Calculated properties

Crystal; Symmetry; Method; Magnetization M [Bohr magnetons per atom]
Cs3SbF6; P21; r2SCAN; 0.00
LaTiSbO6; P6322; r2SCAN+U; 0.00
W3BS8; Pmc21; r2SCAN+rVV10; 0.00
ZnIn5O8; F-43m; r2SCAN+rVV10; 0.00
MoBeSi; Fdd2; PBEsol; 0.00
TlGa3Al4I16; P2; HSEsol; 0.00
Pb2MnO4; P-421c; r2SCAN+U; 0.00
Ag4Bi2O5; Pmm2; r2SCAN; 0.00